| crystal | space group | theory | effective mass of electrons [m_e] |
|---|---|---|---|
| CsKTeF6 | P3 | r²SCAN | 1.50 |
| Rb2TbYS4 | P2/m | r²SCAN+rVV10 | 0.56 |
| tetragonal LaAgF4 | P4/mmm | r²SCAN | 0.58 |
| trigonal rubidium hexafluorostannate(IV) | P-3m1 | r²SCAN | 0.68 |
| orthorhombic Y2FePuO8 | Cmmm | r²SCAN+U | 36.00 |
| monoclinic Li2ScNpF8 | C2 | r²SCAN | 14.00 |
| tetragonal K2LiOCl | P4/mmm | r²SCAN | 0.48 |
| monoclinic CsAu(NH3) | C2/c | r²SCAN | 0.63 |
| PaNH2 | Pmmn | r²SCAN | 1.90 |
| monoclinic tribasic copper chloride | C2/m | r²SCAN | 2.50 |
| rhombohedral K5CuAs2 | R-3m | r²SCAN+rVV10 | 0.25 |
| monoclinic C4H10Cl4HfSe2 | P2_1 | r²SCAN+rVV10 | 34.00 |
| monoclinic Cs3La2BiSe6 | C2/m | r²SCAN+rVV10 | 0.68 |
| monoclinic CsPN2 | C2/c | r²SCAN | 0.45 |
| tetragonal Li2AcBS4 | I-42m | r²SCAN | 0.45 |
| orthorhombic vanadium(III) orthophosphate | Pnma | r²SCAN+U | 37.00 |
| rhombohedral InGeTe3 | R-3 | r²SCAN+rVV10 | 0.21 |
| orthorhombic Cs3PaSe4 | Cmmm | r²SCAN+rVV10 | 7.30 |
| triclinic RuC4O4F6 | P-1 | r²SCAN+rVV10 | 11.00 |
| orthorhombic C6H6FN | Pca2_1 | r²SCAN+rVV10 | 1.50 |
| paulmooreite (Pb2As2O5) | - | r²SCAN | 1.50 |
| Mg3Ga2Se6 | R3 | r²SCAN+rVV10 | 0.27 |
| monoclinic K4ThSe4 | C2/m | r²SCAN+rVV10 | 0.65 |
| Hf2TiSe6 | C2/m | r²SCAN+rVV10 | 0.59 |